Simulation summary

AgO (P21/c) | HSE06+SOC | ratio of electrical conductivity to relaxation time along the highest-conductivity axis at 600 K without doping: 0.011 ×10¹⁸ per Ω m s | ratio of electrical conductivity to relaxation time along the highest-conductivity axis at 900 K without doping: 0.30 ×10¹⁸ per Ω m s | intrinsic conductivity per relaxation time σ/τ at 600 K along the second most conductive axis: 0.0046 ×10¹⁸ per Ω m s | intrinsic conductivity per relaxation time σ/τ at 900 K along the second most conductive axis: 0.12 ×10¹⁸ per Ω m s | smallest eigenvalue of the σ/τ tensor at zero doping and 600 K: 0.0033 ×10¹⁸ per Ω m s | smallest eigenvalue of the σ/τ tensor at zero doping and 900 K: 0.085 ×10¹⁸ per Ω m s